Simulation summary

r2SCAN+rVV10 run on LaY2RhPd2Al3 [Amm2] finished: average DOS within approximately ±0.2 eV of the Fermi level = 0.661 states/eV per atom
BEEF-vdW run on Ta3BC3 [No. 44] finished: average DOS within approximately ±0.2 eV of the Fermi level = 0.326 states/eV per atom
HSE12s run on rhombohedral Bi (remark: doubtful: the k-mesh, or the interpolation on it, may be too coarse) finished: average DOS within approximately ±0.2 eV of the Fermi level = 0.049 states/eV per atom
SOGGA11 run on zirconium zinc phosphide Zr3ZnP [No. 63], fixed Zr3SiP cell finished: average DOS within approximately ±0.2 eV of the Fermi level = 1.022 states/eV per atom
DFT-PBEsol run on Au-Pd-In-Sn compound AuPd2InSn4 [No. 164], fixed AuCu2InSn4 cell finished: average DOS within approximately ±0.2 eV of the Fermi level = 0.374 states/eV per atom
r2SCAN+rVV10 run on ZrV2SeS5 [No. 8] finished: average DOS within approximately ±0.2 eV of the Fermi level = 0.408 states/eV per atom, spin polarization P close to the Fermi level = 86.42 %, highest spin magnetic moment among all atomic sites = 1.252 μB
DFT-PBEsol run on Y-Zn-In compound Y2ZnIn [No. 225] finished: average DOS within approximately ±0.2 eV of the Fermi level = 0.732 states/eV per atom, mean Fermi speed = 3.102 10⁵ m/s, ΔE (vs. P4/mmm phase) = 14.99 meV atom⁻¹
SOGGA run on NbPt3 [Pm-3m], -1.5% uniaxial strain along [001] finished: average DOS within approximately ±0.2 eV of the Fermi level = 1.313 states/eV per atom, mean Fermi speed = 2.591 10⁵ m/s, strain energy per atom = 2.380 meV atom⁻¹, tension-positive uniaxial stress = -3.315 GPa
DFT (LDA) run on In-Bi compound InBi [No. 129], +2% strain applied along the [110] axis (remark: doubtful: the k-mesh, or the interpolation on it, may be too coarse) finished: average DOS within approximately ±0.2 eV of the Fermi level = 0.269 states/eV per atom, mean Fermi speed = 5.880 10⁵ m/s
DFT-PBEsol run on copper nickel antimonide CuNi5Sb2 [No. 139] finished: average DOS within approximately ±0.2 eV of the Fermi level = 0.907 states/eV per atom
TM run on La-Ni-Ga compound LaNi2Ga [No. 194] finished: average DOS within approximately ±0.2 eV of the Fermi level = 0.782 states/eV per atom
DFT-PBEsol run on CuCN2 [No. 166], -4.5% strain applied along the [0001] axis finished: average DOS within approximately ±0.2 eV of the Fermi level = 0.462 states/eV per atom, mean Fermi speed = 4.082 10⁵ m/s, strain energy per atom = 18.64 meV atom⁻¹, tension-positive uniaxial stress = -12.91 GPa
DFT-PBEsol run on Ba-Co-Ga compound BaCoGa6 [No. 123], at a pressure of 5 GPa finished: average DOS within approximately ±0.2 eV of the Fermi level = 0.432 states/eV per atom
TM run on WB4 [Immm], +1.12% shear strain between [100] and [010] finished: average DOS within approximately ±0.2 eV of the Fermi level = 0.084 states/eV per atom, strain energy per atom = 1.011 meV atom⁻¹, τ = 3.387 GPa
DFT-r2SCAN run on lanthanum iron silicide LaFeSi [No. 129], (100) in-plane biaxial strain of +3%, no out-of-plane cell relaxation finished: average DOS within approximately ±0.2 eV of the Fermi level = 0.935 states/eV per atom, strain energy per atom = 14.62 meV atom⁻¹, half-trace of the in-plane stress tensor (compression negative) = 3.537 GPa
vdW-DF-cx run on HfZrCdC [Amm2] finished: average DOS within approximately ±0.2 eV of the Fermi level = 0.370 states/eV per atom
DFT-r2SCAN run on CrB-type MnB, +1.6% equibiaxial strain in (010) finished: average DOS within approximately ±0.2 eV of the Fermi level = 0.295 states/eV per atom, mean Fermi speed = 3.281 10⁵ m/s, spin polarization P close to the Fermi level = -5.07 %, highest spin magnetic moment among all atomic sites = 2.209 μB
LAK run on beta′-TaRu finished: average DOS within approximately ±0.2 eV of the Fermi level = 0.898 states/eV per atom, mean Fermi speed = 4.975 10⁵ m/s
WC run on V-Rh compound VRh8 [No. 139] finished: average DOS within approximately ±0.2 eV of the Fermi level = 1.105 states/eV per atom
DFT-r2SCAN run on V5C3P2 [R-3m] finished: average DOS within approximately ±0.2 eV of the Fermi level = 0.578 states/eV per atom
LDA+SOC run on Co-Pt compound CoPt5 [No. 12], at a pressure of 16 GPa finished: average DOS within approximately ±0.2 eV of the Fermi level = 1.339 states/eV per atom, highest spin magnetic moment among all atomic sites = 1.777 μB, maximum absolute local orbital moment = 0.047 μB
GFN1-xTB (tight binding) run on PbGe8C [R3m] (remark: doubtful: the k-mesh, or the interpolation on it, may be too coarse) finished: average DOS within approximately ±0.2 eV of the Fermi level = 0.195 states/eV per atom
SOGGA run on Ta4C5 [I4/m] finished: average DOS within approximately ±0.2 eV of the Fermi level = 0.371 states/eV per atom
DFT-r2SCAN run on palladium germanide Pd7Ge [No. 225], +1.2% equibiaxial strain in (001) finished: average DOS within approximately ±0.2 eV of the Fermi level = 1.228 states/eV per atom, strain energy per atom = 1.199 meV atom⁻¹, half-trace of the in-plane stress tensor (compression negative) = 1.074 GPa